rVV10 predicts that FeGa2O4 [P-3m1] has an elastic constant C13 of 67.12 GPa, an elastic constant C33 of 89.14 GPa, an elastic constant C44 of 36.39 GPa, a largest spin moment on one atom of 3.646 μB and a Poisson's ratio (Hill average) of 0.308.